compound & space group & theory & calculated minimum direct energy gap [eV] & calculated band gap in the presence of spin-orbit coupling [eV] \\
\hline
monoclinic RbIBr4 & C2/c, #15 & r2SCAN+rVV10 & 2.12 & 2.04 \\